{"formula": "gas-phase dissociative electron attachment e⁻ + VHEt3 → VHEt2 + C2H5⁻", "xc": "ωB97M-V//ωB97X-D3(BJ)", "remark": "not checked against measurements", "thermochemical threshold at 0 K [eV]": 1.97}
{"formula": "the gas-phase dissociative electron attachment e⁻ + Nb(tBu)F4 → NbF4⁻ + tBu", "xc": "r2SCAN-D4//ωB97X-D3(BJ)", "remark": "not checked against measurements", "thermochemical threshold at 0 K [eV]": 0.64}
{"formula": "gas-phase dissociative ionization e⁻ + PhCF3 → C7H4F3⁺ (SMILES FC(F)(F)c1[c]cccc1) + H + 2 e⁻", "case": "parent molecule: trifluoromethylbenzene", "xc": "CCSD(T)//ωB97X-D3(BJ)", "thermochemical threshold at 0 K [eV]": 13.65}
{"formula": "dissociative ionization of gaseous HfCl3(NCO) by electron impact to give HfCl3 + NCO⁺ + 2 e⁻", "xc": "CCSD(T)//ωB97X-D3(BJ)", "remark": "not checked against measurements", "thermochemical threshold at 0 K [eV]": 17.12}
{"formula": "reaction TaCl4(NiPr2)(g) + e⁻ → TaCl4(g) + NiPr2⁻(g)", "xc": "ωB97M-V//ωB97X-D3(BJ)", "remark": "not checked against measurements", "thermochemical threshold at 0 K [eV]": 2.46}
{"formula": "the gas-phase dissociative electron attachment e⁻ + Co(MeCp)(chd) → Co(chd) + MeCp⁻", "case": "chd: 1,3-cyclohexadiene", "xc": "B2GP-PLYP-D3(BJ)//ωB97X-D3(BJ)", "remark": "not checked against measurements; the double hybrid and the other functionals disagree; a ground state's spin is unsure; spin-contaminated", "thermochemical threshold at 0 K [eV]": 4.29}
{"formula": "gas-phase dissociative electron attachment e⁻ + MnCp(OH) → MnCp⁻ + OH", "xc": "CCSD(T)//ωB97X-D3(BJ)", "remark": "not checked against measurements", "thermochemical threshold at 0 K [eV]": 3.57}
{"formula": "gas-phase dissociative ionization e⁻ + AsMe2(OSiMe3) → AsMe(OSiMe3)⁺ + CH3 + 2 e⁻", "xc": "r2SCAN-D4//ωB97X-D3(BJ)", "remark": "not checked against measurements", "thermochemical threshold at 0 K [eV]": 9.63}
{"formula": "gas-phase dissociative ionization e⁻ + TeCl(NEt2) → Te(NEt2)⁺ + Cl + 2 e⁻", "xc": "B2GP-PLYP-D3(BJ)//ωB97X-D3(BJ)", "remark": "not checked against measurements; a ground state's spin is unsure", "thermochemical threshold at 0 K [eV]": 9.90}